First-principles data

When hexagonal RaLiAs (space group P6₃/mmc, No. 194) is calculated with r²SCAN+rVV10, the bulk modulus is 37.0 GPa. When monoclinic Rh₆NiW (space group C2/m, No. 12) is calculated with r2SCAN meta-GGA, the saturation magnetization is 0.078 T and the spin polarization of the density of states at the Fermi level is -9 %.